Q: What does a mean-field microkinetic model on rev-vdW-DF2 (worse than guessing on published processes) give for thermal AB-cycle ALD of CoSi2 (A = CoCl2, B = SiH3Cl) on Si-terminated CoSi2(111) (doses: 10 Pa for 2 s then 100 Pa for 10 s, with 5 s purges) (remark: this model missed its lab check; growth from the precursor alone may be false; some by-products' volatility is assumed; saturation is unsure, as dense layers rebuild the surface; unlimited, CVD-like growth from an endless supply of gas; the amount may depend on the film's assumed reach)?
A: The net GPC (Co, 300 °C) is 49 atoms/nm², the net GPC (Si, 300 °C) is 99 atoms/nm², the net GPC (Co, 400 °C) is 62 atoms/nm² and the net GPC (Si, 400 °C) is 120 atoms/nm².